First-principles data

compound & system & theory & remark & result \\
\hline
alpha-Al$_{2}$O$_{3}$ & substitutional Bi on the Al site, charge -2, atom: O with 3 Al at 1.81 to 1.91 Å, 1 Bi at 2.15 Å and 1 O at 2.28 Å, 2.2 Å from the defect & r²SCAN & - & Bader charge of O (ground state) -1.58 e; change in the Bader charge of O (from the perfect crystal) 0.09 e \\
reaction CoCl$_{2}$(g) → CoCl(g) + Cl(g) & - & r²SCAN-D4//ωB97X-D3(BJ) & not checked against measurements & bond dissociation energy at 0 K 4.34 eV \\
clean In$_{2}$O$_{3}$(111) surface of the bixbyite phase & reaction In* + TiF4(g) → [1 Ti in In's place, with 1 F adsorbed]* + InF3(g) at a top In atom (originally bonded to 5 O), 1.78 nm² supercell & rev-vdW-DF2//r²SCAN+rVV10 & not checked against measurements & reaction energy of the conversion 1.46 eV \\
amorphous In-Ga-Zn oxide (In:Ga:Zn = 2:1:2) & In atom (bonded to 6 O at 2.13 to 2.36 Å), defect-free, quenched sample 2 & r²SCAN & such values missed their lab check, which had only other elements; a learned potential made the glass & quadrupole coupling C_Q of ¹¹⁵In 150 MHz; field-gradient asymmetry η 0.55 \\